Computed values

When holes in the valence band of cubic HfSrO3 (#221) is calculated with HSE06 + SOC, the thermopower at 300 K for a doping level of 1e+18 cm⁻³ is 727 uV/K, the thermopower at 300 K for a doping level of 1e+19 cm⁻³ is 529 uV/K, the thermopower at 300 K for a doping level of 1e+20 cm⁻³ is 333 uV/K and the thermopower at 300 K for a doping level of 1e+21 cm⁻³ is 151 uV/K.
We ran r2SCAN + SOC on electron transport in strontium vanadium oxide (SrV2O6) (#62) (remark: The electrons are so heavy that they may hop rather than move in bands, which the calculation assumes) and found that its thermopower at 300 K for a doping level of 1e+18 cm⁻³ is -824 uV/K, its thermopower at 300 K for a doping level of 1e+19 cm⁻³ is -625 uV/K, its thermopower at 300 K for a doping level of 1e+20 cm⁻³ is -428 uV/K and its thermopower at 300 K for a doping level of 1e+21 cm⁻³ is -233 uV/K.
We ran HSE06 + SOC on holes in the valence band of potassium copper sulfide (KCuS) (#62) and found that its thermopower at 300 K for a doping level of 1e+18 cm⁻³ is 697 uV/K, its thermopower at 300 K for a doping level of 1e+19 cm⁻³ is 498 uV/K, its thermopower at 300 K for a doping level of 1e+20 cm⁻³ is 299 uV/K and its thermopower at 300 K for a doping level of 1e+21 cm⁻³ is 93 uV/K.
When holes in BaTeO3 (P21/m) is calculated with r2SCAN + SOC, the thermopower at 300 K for a doping level of 1e+18 cm⁻³ is 705 uV/K, the thermopower at 300 K for a doping level of 1e+19 cm⁻³ is 507 uV/K, the thermopower at 300 K for a doping level of 1e+20 cm⁻³ is 309 uV/K and the thermopower at 300 K for a doping level of 1e+21 cm⁻³ is 115 uV/K.
We ran r2SCAN + SOC on electrons in CaNb2F12 (C2) (remark: The electrons are so heavy that they may hop rather than move in bands, which the calculation assumes) and found that its thermopower at 300 K for a doping level of 1e+18 cm⁻³ is -794 uV/K, its thermopower at 300 K for a doping level of 1e+19 cm⁻³ is -596 uV/K, its thermopower at 300 K for a doping level of 1e+20 cm⁻³ is -397 uV/K and its thermopower at 300 K for a doping level of 1e+21 cm⁻³ is -196 uV/K.
We ran HSE06 + SOC on holes in the valence band of ZnSr2Te2F2 (#115) and found that its thermopower at 300 K for a doping level of 1e+18 cm⁻³ is 506 uV/K, its thermopower at 300 K for a doping level of 1e+19 cm⁻³ is 309 uV/K, its thermopower at 300 K for a doping level of 1e+20 cm⁻³ is 133 uV/K and its thermopower at 300 K for a doping level of 1e+21 cm⁻³ is 99 uV/K.
We ran r2SCAN + SOC on holes in the valence band of MgAlO5P (#14) (remark: The holes are so heavy that they may hop rather than move in bands, which the calculation assumes) and found that its thermopower at 300 K for a doping level of 1e+18 cm⁻³ is 737 uV/K, its thermopower at 300 K for a doping level of 1e+19 cm⁻³ is 538 uV/K, its thermopower at 300 K for a doping level of 1e+20 cm⁻³ is 340 uV/K and its thermopower at 300 K for a doping level of 1e+21 cm⁻³ is 146 uV/K.
When holes in the valence band of CaB2S4 (#66) is calculated with HSE06 + SOC, the thermopower at 300 K for a doping level of 1e+18 cm⁻³ is 545 uV/K, the thermopower at 300 K for a doping level of 1e+19 cm⁻³ is 349 uV/K, the thermopower at 300 K for a doping level of 1e+20 cm⁻³ is 169 uV/K and the thermopower at 300 K for a doping level of 1e+21 cm⁻³ is 49 uV/K.
We ran HSE06 + SOC on holes in cubic SrTiO3 (Pm-3m) and found that its thermopower at 300 K for a doping level of 1e+18 cm⁻³ is 708 uV/K, its thermopower at 300 K for a doping level of 1e+19 cm⁻³ is 510 uV/K, its thermopower at 300 K for a doping level of 1e+20 cm⁻³ is 316 uV/K and its thermopower at 300 K for a doping level of 1e+21 cm⁻³ is 142 uV/K.
When electrons in Th2O(PO4)2 (Cmce) is calculated with r2SCAN + SOC (remark: The electrons are so heavy that they may hop rather than move in bands, which the calculation assumes), the thermopower at 300 K for a doping level of 1e+18 cm⁻³ is -692 uV/K, the thermopower at 300 K for a doping level of 1e+19 cm⁻³ is -496 uV/K, the thermopower at 300 K for a doping level of 1e+20 cm⁻³ is -309 uV/K and the thermopower at 300 K for a doping level of 1e+21 cm⁻³ is -154 uV/K.
When holes in the valence band of Ca6TeSe5 (#12) is calculated with r2SCAN + SOC, the thermopower at 300 K for a doping level of 1e+18 cm⁻³ is 479 uV/K, the thermopower at 300 K for a doping level of 1e+19 cm⁻³ is 285 uV/K, the thermopower at 300 K for a doping level of 1e+20 cm⁻³ is 117 uV/K and the thermopower at 300 K for a doping level of 1e+21 cm⁻³ is 31 uV/K.
We ran HSE06 + SOC on holes in the valence band of BeCu2GeS4 (#121) and found that its thermopower at 300 K for a doping level of 1e+18 cm⁻³ is 536 uV/K, its thermopower at 300 K for a doping level of 1e+19 cm⁻³ is 339 uV/K, its thermopower at 300 K for a doping level of 1e+20 cm⁻³ is 156 uV/K and its thermopower at 300 K for a doping level of 1e+21 cm⁻³ is 49 uV/K.
We ran HSE06 + SOC on electron transport in AuLaBaSeS2 (#63) and found that its thermopower at 300 K for a doping level of 1e+18 cm⁻³ is -527 uV/K, its thermopower at 300 K for a doping level of 1e+19 cm⁻³ is -330 uV/K, its thermopower at 300 K for a doping level of 1e+20 cm⁻³ is -142 uV/K and its thermopower at 300 K for a doping level of 1e+21 cm⁻³ is -45 uV/K.
When holes in the valence band of BaSiTe3 (#2) is calculated with HSE06 + SOC, the thermopower at 300 K for a doping level of 1e+18 cm⁻³ is 474 uV/K, the thermopower at 300 K for a doping level of 1e+19 cm⁻³ is 282 uV/K, the thermopower at 300 K for a doping level of 1e+20 cm⁻³ is 132 uV/K and the thermopower at 300 K for a doping level of 1e+21 cm⁻³ is 43 uV/K.
When holes in LiBaB3S6 (Cc) is calculated with HSE06 + SOC, the thermopower at 300 K for a doping level of 1e+18 cm⁻³ is 655 uV/K, the thermopower at 300 K for a doping level of 1e+19 cm⁻³ is 457 uV/K, the thermopower at 300 K for a doping level of 1e+20 cm⁻³ is 262 uV/K and the thermopower at 300 K for a doping level of 1e+21 cm⁻³ is 85 uV/K.
We ran HSE06 + SOC on electron transport in yttrium platinum germanide (YPtGe2) (#71) and found that its thermopower at 300 K for a doping level of 1e+18 cm⁻³ is 4 uV/K, its thermopower at 300 K for a doping level of 1e+19 cm⁻³ is 4 uV/K, its thermopower at 300 K for a doping level of 1e+20 cm⁻³ is 4 uV/K and its thermopower at 300 K for a doping level of 1e+21 cm⁻³ is 4 uV/K.
When holes in the valence band of magnesium cadmium sulfide (MgCdS2) (#160) is calculated with HSE06 + SOC, the thermopower at 300 K for a doping level of 1e+18 cm⁻³ is 578 uV/K, the thermopower at 300 K for a doping level of 1e+19 cm⁻³ is 383 uV/K, the thermopower at 300 K for a doping level of 1e+20 cm⁻³ is 204 uV/K and the thermopower at 300 K for a doping level of 1e+21 cm⁻³ is 62 uV/K.
We ran r2SCAN + SOC on electron transport in zirconium selenide (ZrSe3) (#11) (remark: The undoped crystal's own electrons and holes change the coefficient by 10 μV/K or more up to 10¹⁸ per cm³ at 600 K and up to 10¹⁹ at 900 K, and the second set's often at heavier doping and lower temperature too. Those values hang on the gap, and on giving electrons and holes the same relaxation time. r2SCAN usually makes a gap too narrow. HSE06 gives these bands a gap of 0.93 eV) and found that its thermopower at 300 K for a doping level of 1e+18 cm⁻³ is -568 uV/K, its thermopower at 300 K for a doping level of 1e+19 cm⁻³ is -371 uV/K, its thermopower at 300 K for a doping level of 1e+20 cm⁻³ is -184 uV/K and its thermopower at 300 K for a doping level of 1e+21 cm⁻³ is -45 uV/K.
We ran r2SCAN + SOC on holes in Sr2InF7 (P21/c) (remark: The holes are so heavy that they may hop rather than move in bands, which the calculation assumes) and found that its thermopower at 300 K for a doping level of 1e+18 cm⁻³ is 831 uV/K, its thermopower at 300 K for a doping level of 1e+19 cm⁻³ is 632 uV/K, its thermopower at 300 K for a doping level of 1e+20 cm⁻³ is 434 uV/K and its thermopower at 300 K for a doping level of 1e+21 cm⁻³ is 237 uV/K.
We ran HSE06 + SOC on holes in antifluorite Mg2Ge (Fm-3m) and found that its thermopower at 300 K for a doping level of 1e+18 cm⁻³ is 492 uV/K, its thermopower at 300 K for a doping level of 1e+19 cm⁻³ is 301 uV/K, its thermopower at 300 K for a doping level of 1e+20 cm⁻³ is 143 uV/K and its thermopower at 300 K for a doping level of 1e+21 cm⁻³ is 44 uV/K.
When holes in the valence band of Ag2BaGeTe3S (#1) is calculated with HSE06 + SOC, the thermopower at 300 K for a doping level of 1e+18 cm⁻³ is 411 uV/K, the thermopower at 300 K for a doping level of 1e+19 cm⁻³ is 219 uV/K, the thermopower at 300 K for a doping level of 1e+20 cm⁻³ is 70 uV/K and the thermopower at 300 K for a doping level of 1e+21 cm⁻³ is 23 uV/K.
We ran HSE06 + SOC on electron transport in Au2BaGeSeS3 (#1) and found that its thermopower at 300 K for a doping level of 1e+18 cm⁻³ is -366 uV/K, its thermopower at 300 K for a doping level of 1e+19 cm⁻³ is -186 uV/K, its thermopower at 300 K for a doping level of 1e+20 cm⁻³ is -79 uV/K and its thermopower at 300 K for a doping level of 1e+21 cm⁻³ is -29 uV/K.
We ran HSE06 + SOC on electron transport in K2P2S6 (#71) and found that its thermopower at 300 K for a doping level of 1e+18 cm⁻³ is -550 uV/K, its thermopower at 300 K for a doping level of 1e+19 cm⁻³ is -354 uV/K, its thermopower at 300 K for a doping level of 1e+20 cm⁻³ is -171 uV/K and its thermopower at 300 K for a doping level of 1e+21 cm⁻³ is -44 uV/K.
When holes in YSc3(BO3)4 (R32) is calculated with r2SCAN + SOC, the thermopower at 300 K for a doping level of 1e+18 cm⁻³ is 658 uV/K, the thermopower at 300 K for a doping level of 1e+19 cm⁻³ is 461 uV/K, the thermopower at 300 K for a doping level of 1e+20 cm⁻³ is 271 uV/K and the thermopower at 300 K for a doping level of 1e+21 cm⁻³ is 121 uV/K.
We ran HSE06 + SOC on holes in the valence band of Na2SnGe2O8H2 (#2) (remark: The holes are so heavy that they may hop rather than move in bands, which the calculation assumes) and found that its thermopower at 300 K for a doping level of 1e+18 cm⁻³ is 746 uV/K, its thermopower at 300 K for a doping level of 1e+19 cm⁻³ is 547 uV/K, its thermopower at 300 K for a doping level of 1e+20 cm⁻³ is 348 uV/K and its thermopower at 300 K for a doping level of 1e+21 cm⁻³ is 142 uV/K.
When electron transport in Hg3AsS4Cl (#186) is calculated with r2SCAN + SOC, the thermopower at 300 K for a doping level of 1e+18 cm⁻³ is -434 uV/K, the thermopower at 300 K for a doping level of 1e+19 cm⁻³ is -239 uV/K and the thermopower at 300 K for a doping level of 1e+20 cm⁻³ is -73 uV/K.
We ran r2SCAN + SOC on electron transport in VOF3 (#14) (remark: The electrons are so heavy that they may hop rather than move in bands, which the calculation assumes) and found that its thermopower at 300 K for a doping level of 1e+18 cm⁻³ is -801 uV/K, its thermopower at 300 K for a doping level of 1e+19 cm⁻³ is -602 uV/K, its thermopower at 300 K for a doping level of 1e+20 cm⁻³ is -404 uV/K and its thermopower at 300 K for a doping level of 1e+21 cm⁻³ is -205 uV/K.
When holes in the valence band of MoZnTeO6 (#18) is calculated with r2SCAN + SOC, the thermopower at 300 K for a doping level of 1e+18 cm⁻³ is 783 uV/K, the thermopower at 300 K for a doping level of 1e+19 cm⁻³ is 584 uV/K, the thermopower at 300 K for a doping level of 1e+20 cm⁻³ is 387 uV/K and the thermopower at 300 K for a doping level of 1e+21 cm⁻³ is 193 uV/K.
We ran HSE06 + SOC on holes in Y4C3 (I-43d) and found that its thermopower at 300 K for a doping level of 1e+18 cm⁻³ is 432 uV/K, its thermopower at 300 K for a doping level of 1e+19 cm⁻³ is 242 uV/K, its thermopower at 300 K for a doping level of 1e+20 cm⁻³ is 88 uV/K and its thermopower at 300 K for a doping level of 1e+21 cm⁻³ is 23 uV/K.
When electrons in Sm4N2S3 (C2/m) is calculated with r2SCAN + SOC, the thermopower at 300 K for a doping level of 1e+18 cm⁻³ is -579 uV/K, the thermopower at 300 K for a doping level of 1e+19 cm⁻³ is -381 uV/K, the thermopower at 300 K for a doping level of 1e+20 cm⁻³ is -190 uV/K and the thermopower at 300 K for a doping level of 1e+21 cm⁻³ is -31 uV/K.
We ran r2SCAN + SOC on electron transport in Ga2SeS2 (#44) and found that its thermopower at 300 K for a doping level of 1e+18 cm⁻³ is -313 uV/K, its thermopower at 300 K for a doping level of 1e+19 cm⁻³ is -136 uV/K and its thermopower at 300 K for a doping level of 1e+20 cm⁻³ is -60 uV/K.
When holes in the valence band of WSeS (#164) is calculated with HSE06 + SOC, the thermopower at 300 K for a doping level of 1e+18 cm⁻³ is 450 uV/K, the thermopower at 300 K for a doping level of 1e+19 cm⁻³ is 256 uV/K, the thermopower at 300 K for a doping level of 1e+20 cm⁻³ is 93 uV/K and the thermopower at 300 K for a doping level of 1e+21 cm⁻³ is 35 uV/K.